Simulation summary

- cubic lanthanum aluminate [Pm-3m, #221]: AM05 energy per atom referenced to the I4/mcm structure 3.44 meV per atom